{"compound": "monoclinic ZrSnPt2S2Se6", "space_group": "Pm, no. 6", "system": "periodic 2/2 multilayer", "method": "r²SCAN+D3(BJ)", "E_form [eV per atom]": -0.74}
{"compound": "trigonal ordered MnCoSi0.5Ge0.5", "space_group": "P-3m1, no. 164", "system": "periodic 2/2 multilayer", "method": "GGA-PBEsol", "E_form [eV per atom]": -0.35}
{"compound": "orthorhombic W-Cr-Ni compound WCrNi", "space_group": "Imma, no. 74", "method": "GGA-PBEsol", "E_form [eV per atom]": 0.02}
{"compound": "Fe6AlGa", "space_group": "Pmmm", "system": "3 + 3 superlattice", "method": "HSE", "remark": "doubtful: it includes the strain energy of another functional's geometry", "E_form [eV per atom]": -0.01}
{"compound": "hexagonal CrC (chromium carbide)", "space_group": "P6_3/mmc, no. 194", "method": "r²SCAN", "E_form [eV per atom]": 0.12}
{"compound": "ZrVTe4", "space_group": "P-3m1", "system": "2 + 2 superlattice", "method": "rev-vdW-DF2", "E_form [eV per atom]": -0.58}
{"compound": "Mo4Co2CuNi", "space_group": "Pmm2", "system": "1 + 1 superlattice", "method": "TM", "remark": "doubtful: it includes the strain energy of another functional's geometry", "E_form [eV per atom]": 0.09}
{"compound": "hexagonal TaMoC2 (tantalum molybdenum carbide)", "space_group": "P-6m2, no. 187", "system": "periodic 3/3 multilayer", "method": "optB88-vdW", "remark": "doubtful: it includes the strain energy of another functional's geometry", "E_form [eV per atom]": -0.29}
{"compound": "rhombohedral ordered CuSi0.5Ge0.5AsTe", "space_group": "R3m, no. 160", "system": "periodic 2/2 multilayer", "method": "GGA-PBEsol", "E_form [eV per atom]": 0.01}
{"compound": "tetragonal CaNi2GeSi", "space_group": "P4/nmm, no. 129", "method": "MS-PBEl", "remark": "doubtful: it includes the strain energy of another functional's geometry", "E_form [eV per atom]": -0.52}
{"compound": "orthorhombic BaAgS2 (barium silver sulfide)", "space_group": "Cmcm, no. 63", "method": "GGA-PBEsol", "E_form [eV per atom]": -1.08}
{"compound": "trigonal Cs2Al2BiAsH2", "space_group": "P3m1, no. 156", "system": "periodic 1/1 multilayer", "method": "r²SCAN", "E_form [eV per atom]": -0.44}
{"compound": "orthorhombic RuB2 (ruthenium boride)", "space_group": "Pmmn, no. 59", "method": "MACE-MPA-0 (machine-learned potential)", "E_form [eV per atom]": -0.31}
{"compound": "LaTaO4", "space_group": "P2/c", "method": "GGA-PBEsol", "E_form [eV per atom]": -3.31}
{"compound": "cubic CaZrO3", "observed": "CaZrO3 (perovskite, Pnma): formation enthalpy = -1766.9 kJ/mol (298.15 K)", "method": "r²SCAN", "E_form [eV per atom]": -3.40}
{"compound": "orthorhombic Gd-Sc-Cu compound GdScCu4", "space_group": "Pmma, no. 51", "system": "periodic 1/1 multilayer", "method": "r²SCAN", "E_form [eV per atom]": -0.21}
{"compound": "monoclinic YLuTa2S8 (yttrium lutetium tantalum sulfide)", "space_group": "P2/m, no. 10", "system": "periodic 1/1 multilayer", "method": "rVV10", "E_form [eV per atom]": -1.48}
{"compound": "orthorhombic Sr-Pd-Ga compound Sr2Pd2Ga", "space_group": "Fdd2, no. 43", "method": "GAM", "remark": "doubtful: it includes the strain energy of another functional's geometry", "E_form [eV per atom]": -0.43}
{"compound": "tetragonal Al-Ga-Sn-Bi compound AlGaSnBi2", "space_group": "P4/mmm, no. 123", "system": "periodic 2/2 multilayer", "method": "MS-PBEl", "remark": "doubtful: it includes the strain energy of another functional's geometry", "E_form [eV per atom]": 0.14}
{"compound": "tetragonal Ta-V-Ir compound TaVIr2", "space_group": "P4/mmm, no. 123", "system": "periodic 3/3 multilayer", "method": "vdW-DF-C09", "remark": "doubtful: it includes the strain energy of another functional's geometry", "E_form [eV per atom]": -0.55}
{"compound": "tetragonal LaIr2AsSi", "space_group": "I4mm, no. 107", "method": "WC", "E_form [eV per atom]": -0.88}
{"compound": "tetragonal Mn-Co-Fe compound MnCoFe2", "space_group": "P4/mmm, no. 123", "system": "periodic 3/3 multilayer", "method": "GGA-PBEsol", "E_form [eV per atom]": 0.04}
{"compound": "In2H2SeS", "space_group": "P1", "system": "1 + 1 superlattice", "method": "LDA", "remark": "doubtful: it includes the strain energy of another functional's geometry", "E_form [eV per atom]": -0.35}
{"compound": "Sr2InSi", "space_group": "Amm2", "method": "GGA-PBEsol", "E_form [eV per atom]": -0.45}
{"compound": "tetragonal Au3GaTe4 (gold gallium telluride)", "space_group": "I-42m, no. 121", "method": "HSE", "remark": "doubtful: it includes the strain energy of another functional's geometry", "E_form [eV per atom]": -0.15}
{"compound": "Ti2Ru3Sb2", "space_group": "R3m", "method": "BLYP", "remark": "doubtful: it includes the strain energy of another functional's geometry", "E_form [eV per atom]": -0.37}
{"compound": "Ta2Zr2In2AlGa", "space_group": "P4mm", "system": "1 + 1 superlattice", "method": "GGA-PBEsol", "E_form [eV per atom]": -0.22}
{"compound": "rhombohedral Nb-In compound NbIn", "space_group": "R-3m, no. 166", "method": "HSE", "E_form [eV per atom]": 0.21}
{"compound": "tetragonal Ti-Zn-Sn compound Ti6ZnSn", "space_group": "P4/mmm, no. 123", "system": "periodic 2/2 multilayer", "method": "LDA", "remark": "doubtful: it includes the strain energy of another functional's geometry", "E_form [eV per atom]": -0.21}
{"compound": "tetragonal ordered Ba0.5Sr0.5CdSb2", "space_group": "P4mm, no. 99", "system": "periodic 1/1 multilayer", "method": "PET-OMAD-S (machine-learned potential)", "E_form [eV per atom]": -0.60}
{"compound": "MgSnSi2O6", "system": "sheet", "method": "r²SCAN+D3(BJ)", "E_form [eV per atom]": -2.54}
{"compound": "CoSnPb", "space_group": "P4/mbm", "system": "1 + 1 superlattice", "method": "MS-PBEl", "remark": "doubtful: it includes the strain energy of another functional's geometry", "E_form [eV per atom]": 0.14}